DFT results

Calculations on a neutral Co vacancy in MnCoAl2 [Fm-3m] (32-atom cell, from the pure elements) with GGA-PBEsol yield a ΔEf of 2.0 eV.

With GGA-PBEsol, we obtain for SnCo2Mg [P4/mmm, #123] a density of electronic states g(E) within roughly 0.4 eV on either side of the Fermi level of 0.693 states/eV per atom.

With DFT-LDA, we obtain for the CrMgO3(10-11) surface [R-3, #148] (8.2 Å film) an electron affinity (EA) of 4.2 eV.

Calculations on Pb(Ga) in GaFeHf4 [P4/mcc, #124] (1 in 4) with r2SCAN meta-GGA yield a density of electronic states g(E) within roughly 0.4 eV on either side of the Fermi level of 0.936 states/eV per atom.

Calculations on Au(Pt) in L12-ordered PtFe3 (1 in 8) with r2SCAN+rVV10 yield a ΔE_sub of 1.0 eV.

Calculations on a sheet of ReSnS4 [Pmma, #51] (2 layers) with r2SCAN+rVV10 yield an energy of cleavage of 0.9 J/m2.

With GGA-PBEsol, we obtain for PbKBr3 [Cmcm, #63] a B0 of 19 GPa.

With r2SCAN meta-GGA, we obtain for Pd4S [P-421c] a V/N of 15 Å³ per atom.

With GGA-PBEsol, we obtain for Ni2Cu6Ru [Immm, #71] an E_mix (ref. RuNi8 and RuCu8, both I4/mmm) of 39.91 meV per atom, a polycrystalline Poisson's ratio ν (Hill average) of 0.348, a longitudinal sound velocity vl (polycrystalline) of 5.356 km/s, a vt (polycrystal) of 2.588 km/s and a Debye temperature from elastic wave velocities of 384.7 K.

With PBEsol+DMFT, we obtain for Hg(Ag) in CrAgP2S6 [P2/c, #13] (1 in 4) (remark: not the ground state) a largest local d moment surviving at long times in the paramagnet of 3.617 μ_B and a largest instantaneous d-shell magnetic moment of 3.766 μ_B.

Calculations on Ga(Cd) (next to 3 S and 1 Te) in Cd3Mg3STe5 [P3m1, #156] (1 in 12) with BEEF-vdW (remark: doubtful: the moment doesn't fit the electron count, so bands are partly filled on this k-mesh) yield a total spin moment per cell of 0.556 μ_B and a maximum atom-resolved spin moment of 0.119 μ_B.

With r2SCAN meta-GGA, we obtain for K2Li4SbAs [Pmm2] a ΔEf of -0.7 eV per atom.

With r2SCAN meta-GGA, we obtain for the (010) surface of TaNbP2 [Pc] (9.4 Å film) an average nearest-neighbor distance ⟨dNN⟩ of 2.470 Å, a slab thickness d between the centres of the outermost atoms of 8.483 Å and a shortest nearest-neighbor distance of 2.363 Å.

Calculations on the ZnSr2PAs(100) surface [Cmc2_1, #36] (6.3 Å film) with r2SCAN meta-GGA yield an ionization potential of 3.6 eV.

Calculations on U4CoPt3Sn2 [Amm2] with GGA-PBEsol yield a theoretical density of 15.04 g/cm^3, an average nearest-neighbor distance ⟨dNN⟩ of 2.775 Å, a lattice parameter a of 3.549 Å, a b-axis length of 10.70 Å, a lattice parameter c of 10.65 Å and a mean nearest-neighbour (NN) distance of cobalt for a coordination number of 9 of 2.793 Å.

With r2SCAN meta-GGA, we obtain for SrAg2Te2 [P-3m1] a ΔEf of -0.9 eV per atom.

Calculations on the WNbTaSi6(110) surface [Fmm2, #42] (8.0 Å film) with r2SCAN meta-GGA yield a γ_surf of 2.4 J/m2.

Calculations on the PtTa(001) surface [Pmma, #51] (19.9 Å film) with HSE06 hybrid DFT (remark: doubtful: it includes the strain energy of another functional's geometry) yield a γ_surf of 2.5 J/m2.

Calculations on Co4W3NbGe4 [Pm, #6] with GGA-PBEsol yield a V/N of 13 Å³ per atom.

Calculations on Pb substituting for Sn in In3Sn [P4/mmm] (1 in 8) with GGA-PBEsol yield a lattice parameter a of 4.779 Å, an average nearest-neighbor distance at the 12-coordinate dopant site of 3.356 Å and a relative change in volume per atom of 0.507 %.

With HSE06 hybrid DFT, we obtain for the RuNb2Te4(110) surface [C2/m, #12] (10.6 Å film) an ionization potential of 4.9 eV.

With EAM (force field), we obtain for CuAu5 [P4/mmm, #123] a V/N of 16 Å³ per atom.

With r2SCAN meta-GGA, we obtain for the PdSe(101) surface [P4_2/mmc, #131] (9.5 Å film) a γ_surf of 0.6 J/m2.

With HLE17, we obtain for YHf2Rh3 [P4/mmm] a density of electronic states g(E) within roughly 0.4 eV on either side of the Fermi level of 0.784 states/eV per atom.

With r2SCAN meta-GGA, we obtain for Ru2CeP2 [I4/mmm, #139] a density of electronic states g(E) within roughly 0.4 eV on either side of the Fermi level of 1.055 states/eV per atom.

With HSE12, we obtain for the PdPt(11-20) surface [P-6m2, #187] (12.2 Å film) (remark: doubtful: it includes the strain energy of another functional's geometry) a γ_surf of 1.7 J/m2.

Calculations on VTa9Ge6 [Amm2, #38] with HSE06 hybrid DFT yield a density of electronic states g(E) within roughly 0.4 eV on either side of the Fermi level of 0.390 states/eV per atom.

With DFT-LDA, we obtain for Pt(Al) (site 1 of 3) in h-Al2Ti (1 in 24) (remark: doubtful: it includes the strain energy of another functional's geometry) a ΔE_sub of -1.5 eV.

With HSE06 hybrid DFT, we obtain for the Ca2BaBr6(11-20) surface [P-31m, #162] (7.4 Å film) a calculated bandgap energy of 5.5 eV.

Calculations on neutral Ag(Au) in Sn2InAg7Au2 [Amm2, #38] (36-atom cell) with r2SCAN meta-GGA yield an avg. 1NN radial relaxation around the defect (+ outward, − inward) of 0.001 Å and a largest displacement of a host atom of 0.043 Å.

With rVV10, we obtain for neutral Sb(I) in SbTeI [C2/m, #12] (36-atom cell) a calculated widest gap in the density of states around EF of 0.342 eV and a calculated HOMO-LUMO energy gap ΔEHL of 0.342 eV. In the lab, undoped SbTeI (phase not stated) shows an optical gap of 1.28 eV (in the basal plane, E perpendicular to c).

Calculations on Ga3PdPt2Mg3 [P-62m, #189] with SevenNet-0 (machine-learned potential) (remark: doubtful: it relaxed to a cell whose proportions differ from the given one's by over 8%) yield a V/N of 17 Å³ per atom.